Simulation summary

## TiTcRhSn (F-43m)
DFT-r2SCAN results
volume: 15.6 Å³ per atom

## HfMoCu (P4/nmm)
DFT-r2SCAN results
volume: 16.1 Å³ per atom